Computed values

With r2SCAN + spin-orbit coupling, we obtain for p-type conduction in Na(CH4ON2)Cl·H2O (space group C2, monoclinic) (remark: The holes are so heavy that they may hop rather than move in bands, which the calculation assumes) a thermopower at 600 K for a doping level of 1e+18 cm⁻³ of 800 μV/K, a thermopower at 600 K for a doping level of 1e+19 cm⁻³ of 601 μV/K, a thermopower at 600 K for a doping level of 1e+20 cm⁻³ of 403 μV/K and a thermopower at 600 K for a doping level of 1e+21 cm⁻³ of 203 μV/K.
Calculations on ordered In0.125Al0.875N (space group Cm, monoclinic) with r²SCAN yield an In root mean square displacement (1D RMSD) at 0 K of 0.032 Å, an Al root mean square displacement (1D RMSD) at 0 K of 0.042 Å and a N root mean square displacement (1D RMSD) at 0 K of 0.048 Å.
With r²SCAN, we obtain for PrBa2SbO6 (space group R-3, rhombohedral) (at 300 K) a third-order force as a percentage of the second-order force for classical thermal displacements of 15, a percent of heat-carrying phonon scattering due to four-phonon processes of 28 and a coherence contribution to lattice thermal conductivity in percent of 28.
Calculations on Al2BaSiS6 (space group P1, triclinic) with r²SCAN (remark: signs depend on the cell's orientation) yield a piezoelectric constant d11 of 1.8 pC/N, a piezoelectric constant d12 of 0.4 pC/N, a piezoelectric constant d13 of 2.3 pC/N, a piezoelectric constant d14 of -1.2 pC/N, a piezoelectric constant d15 of -22.4 pC/N and a piezoelectric constant d16 of 7.7 pC/N.
With r2SCAN+U, we obtain for CoB4O7 (space group Cmcm) (at 600 K) a median mean free path Λ of thermal energy carriers of 29 nm, a median vg of heat-carrying phonons of 5.3 km s⁻¹ and a median phonon scattering time for heat-carrying modes of 5.1 ps.
Calculations on Eu2KI5 (space group P21/c, monoclinic) (at 300 K) with r2SCAN+rVV10 yield a κ_lat (a axis) of 0.33 W/m-K, a lattice thermal conductivity κl in the b direction of 0.41 W/m-K and a c-axis phonon thermal conductivity kph of 0.38 W/m-K.
Calculations on p-type conduction in ordered Cd0.2Zn0.8Te0.8S0.2 (space group Imm2, orthorhombic) with r2SCAN + spin-orbit coupling yield a maximum PF/τ at room temperature of 4.4 ×10¹⁰ W/(m K² s), a maximum PF/τ at 600 K of 12 ×10¹⁰ W/(m K² s) and a maximum PF/τ at 900 K of 22 ×10¹⁰ W/(m K² s).
Calculations on Sr2CuP2O8 (space group C2/m, monoclinic) (at 300 K) with r²SCAN yield a median mean free path Λ of thermal energy carriers of 15 nm, a median vg of heat-carrying phonons of 2.7 km s⁻¹ and a median phonon scattering time for heat-carrying modes of 4.8 ps.
With HSE06 + spin-orbit coupling, we obtain for p-type conduction in Pt3Ca2O8 (space group R-3m, rhombohedral) a thermopower at 600 K for a doping level of 1e+18 cm⁻³ of 732 μV/K, a thermopower at 600 K for a doping level of 1e+19 cm⁻³ of 534 μV/K, a thermopower at 600 K for a doping level of 1e+20 cm⁻³ of 337 μV/K and a thermopower at 600 K for a doping level of 1e+21 cm⁻³ of 149 μV/K.
Calculations on p-type conduction in ordered CaHf0.5Zr0.5N2 (space group P2/m, monoclinic) with r2SCAN + spin-orbit coupling (remark: The undoped crystal's own electrons and holes change the coefficient by 10 μV/K or more up to 10¹⁸ per cm³ at 900 K, and the second set's often at heavier doping and lower temperature too. Those values hang on the gap, and on giving electrons and holes the same relaxation time. r2SCAN usually makes a gap too narrow. HSE06 gives these bands a gap of 1.37 eV) yield a thermopower at 600 K for a doping level of 1e+18 cm⁻³ of 563 μV/K, a thermopower at 600 K for a doping level of 1e+19 cm⁻³ of 368 μV/K, a thermopower at 600 K for a doping level of 1e+20 cm⁻³ of 188 μV/K and a thermopower at 600 K for a doping level of 1e+21 cm⁻³ of 79 μV/K.
Calculations on SrZnMnP2O8 (space group P-1, triclinic) with r2SCAN+U and HSE06 yield an ε∞ of 2.85, an ionic contribution to the dielectric constant of 6.20, a refractive index of 1.69, a double refraction of 0.036, a normal-incidence reflectance below the band gap of 0.066 and an electronic polarisability of 14.5 Å³ per formula unit.
With r2SCAN + spin-orbit coupling, we obtain for Sn3PbTe4 (space group Cmmm, orthorhombic) (remark: The undoped crystal's own electrons and holes change the coefficient by 10 μV/K or more up to 10¹⁸ per cm³ at 300 K, up to 10¹⁹ at 600 K and up to 10²⁰ at 900 K, and the second set's often at heavier doping and lower temperature too. Those values hang on the gap, and on giving electrons and holes the same relaxation time. r2SCAN usually makes a gap too narrow. HSE06 gives these bands a gap of 0.05 eV) a Seebeck coefficient S (undoped, DOS scattering, 300 K) of 76 μV/K, a Seebeck coefficient S (undoped, DOS scattering, 600 K) of 62 μV/K and a Seebeck coefficient S (undoped, DOS scattering, 900 K) of 48 μV/K.
With r2SCAN + spin-orbit coupling, we obtain for mobile electrons in ordered Ba1.5Ca0.5GeO3 (space group P-3m1, trigonal) a thermopower at 600 K for a doping level of 1e+18 cm⁻³ of -710 μV/K, a thermopower at 600 K for a doping level of 1e+19 cm⁻³ of -512 μV/K, a thermopower at 600 K for a doping level of 1e+20 cm⁻³ of -317 μV/K and a thermopower at 600 K for a doping level of 1e+21 cm⁻³ of -141 μV/K.
With r2SCAN+U, we obtain for Co3ZnO7 (space group R-3, rhombohedral) a √⟨u_c²⟩ of Zn at 298 K of 0.077 Å, an rms displacement of Zn perpendicular to c at 298 K of 0.081 Å, a √⟨u_c²⟩ of Co at 298 K of 0.076 Å, an rms displacement of Co perpendicular to c at 298 K of 0.055 Å, a √⟨u_c²⟩ of O at 298 K of 0.085 Å and an rms displacement of O perpendicular to c at 298 K of 0.071 Å.
Calculations on BaCO3 (space group R3m, rhombohedral) with HSE yield an ε∞ of 2.70, a refractive index of 1.64, a double refraction of 0.178, a normal-incidence reflectance below the band gap of 0.059 and an electronic polarisability of 6.46 Å³ per formula unit. In the lab, BaCO3 (Pnma) shows a refractive index of 1.6 (pigment). In the lab, BaCO3 (witherite, Pnma) shows a size of the birefringence of 0.148 (at 589 nm, gamma minus alpha).
Calculations on Ag3AsS4 (space group P-43n, cubic) with r²SCAN yield a mean ε∞ of 7.44.